When P migration by the interstitial mechanism in Ti2AlC (space group P63/mmc) (in the fastest direction, within the (001) plane, under 1 bar of P2, as if the solution stayed dilute and no compound formed) is calculated with r2SCAN + harmonic transition-state theory (remark: not checked against measurements; beyond the dilute limit, so only a formal value), the log10 P (permeability in atoms/m/s, T = 100 °C) is 30.9, the log10 P (permeability in atoms/m/s, T = 400 °C) is 25.1 and the log10 P (permeability in atoms/m/s, T = 800 °C) is 22.4. We ran RPBE + harmonic transition-state theory on rescaled r2SCAN geometries and vibrations on F migration by the interstitial mechanism in TaN (space group P-62m) (on the way F takes a site of N and pushes that atom out, in the fastest direction, nearly isotropic, under 1 bar of F2, as if the solution stayed dilute and no compound formed) (remark: not checked against measurements; a lower path may have been missed) and found that its log10 P (permeability in atoms/m/s, T = 400 °C) is -9.8 and its log10 P (permeability in atoms/m/s, T = 800 °C) is 0.7. When iodine diffusing interstitially in platinum dialuminide (PtAl2) (space group Fm-3m) (ground state I on a Pt site with the Pt atom pushed out, 1 bar I2, dilute limit, no compound formation) is calculated with PBEsol + harmonic transition-state theory on rescaled r2SCAN geometries and vibrations (remark: not checked against measurements; the lowest interstitial has a host atom off its site, which may take a high barrier to reach; in the undisturbed crystal it would dissolve less, bind to vacancies much more strongly and perhaps move faster), the log10 P (permeability in atoms/m/s, T = 100 °C) is -38.8, the log10 P (permeability in atoms/m/s, T = 400 °C) is -13.3 and the log10 P (permeability in atoms/m/s, T = 800 °C) is -1.5.